Calculated properties

dehydrated natrolite (Al₂Na₂Si₃O₁₀) [C2, #5]; r2SCAN; nearest-neighbour bond length d(Si–O): 1.60 Å; nearest-neighbour bond length d(Al–O): 1.73 Å; nearest-neighbour bond length d(Na–O): 2.37 Å
Sr2IrIn2 [C2/m]; r2SCAN; ε2^inter(0.5 eV): 56; ε2^inter(0.75 eV): 42; ε2^inter(1 eV): 27; ε2^inter(1.25 eV): 16; ε2^inter(1.5 eV): 13; ε2^inter(2 eV): 15
Al₁₀ZnO₁₆ [R3m, #160]; r2SCAN; linear pressure coefficient of Eg: 43.1 meV/GPa; calculated volume deformation potential of the band gap aV: -9.13 eV; bulk modulus: 212 GPa
Rh₂NiFe₅ [I4/mmm, #139]; r2SCAN (remark: metallic, and in good metals electrons carry most of the heat); B/G ratio: 2.23; P-wave velocity VP: 5.93 km s⁻¹; transverse sound velocity: 3.14 km s⁻¹; vm: 3.51 km s⁻¹; Debye temperature TD: 450 K; amorphous limit of the lattice thermal conductivity: 1.3 W m-1 K-1
BaAg2SiTe2Se2 [Fmm2]; r2SCAN with spin–orbit coupling; hole-band spin splitting: 3 meV; coefficient α of the SOC-induced valence-band spin splitting: 0.13 eV Å; spin-orbit-induced spin splitting in the conduction band: 0.00 meV; conduction-band spin-splitting coefficient α: 0.08 eV Å
AlZnCuNi [F-43m, #216]; r2SCAN; ε2^inter(0.5 eV): 13; ε2^inter(0.75 eV): 5.0; ε2^inter(1 eV): 2.9; ε2^inter(1.25 eV): 1.9; ε2^inter(1.5 eV): 2.2; ε2^inter(2 eV): 5.2
tin selenohypodiphosphate (Sn₂P₂Se₆) [Pc, #7]; r2SCAN+rVV10 shifted to the HSE06 gap; RI at 589 nm (12° from the c axis): 3.51; b-axis refractive index at 589 nm: 3.57; index of refraction at 46° to the a-axis for a wavelength of 589 nm: 3.70
Y4Pd15Sn [P4/mmm]; r2SCAN; density of states at the Fermi energy: 0.26 per eV per atom
TcHgTl₂Cl₈ [P-1, #2]; r2SCAN+rVV10; nearest-neighbour bond length d(Hg–Cl): 2.29 Å; nearest-neighbour bond length d(Tc–Cl): 2.36 Å; nearest-neighbour bond length d(Tl–Cl): 3.11 Å
Mg4In2N [I41/amd]; r2SCAN; volume-normalised absorption cross-section of a small spherical particle in water over 400–700 nm: 9.6 μm²/μm³; volume-normalised absorption cross-section of a small spherical particle in water over 700–1350 nm: 4.4 μm²/μm³
GaZn₂Ag₂ [P4/mbm, #127]; r2SCAN; reflectance (λ = 450 nm): 80 %; reflectance (λ = 550 nm): 82 %; reflectance (λ = 633 nm): 84 %; reflectance (λ = 650 nm): 85 %
Sn₃Pd₁₂Ta [P4/mmm, #123]; r2SCAN; shortest Pd–Pd bond length: 2.74 Å; nearest-neighbour bond length d(Ta–Pd): 2.74 Å; nearest-neighbour bond length d(Pd–Sn): 2.78 Å
Zr2Ni6Cu [C2/m]; r2SCAN; Drude plasma frequency: 3.14 eV; root-mean-square Fermi velocity: 2.64 ×10⁵ m/s; λ × ρ0: 14.3 ×10⁻¹⁶ Ω m²; smallest principal plasma frequency: 2.87 eV; maximum plasma energy ħω_p: 3.55 eV; product of resistivity and electron mean free path along the most favourable axis: 11.5 ×10⁻¹⁶ Ω m²
SnLa₃ [Pm-3m, #221]; r2SCAN; mean La spin magnetic moment including the spin polarization it induces: 0.23 μB
Sn₇Mn₅ [I4mm, #107]; r2SCAN; K0: 54 GPa
TaRu3Si2 [P4/mmm]; r2SCAN; mean net atomic charge of Ta from Bader analysis: 1.10 e; mean net atomic charge of Ru from Bader analysis: -0.89 e; mean net atomic charge of Si from Bader analysis: 0.78 e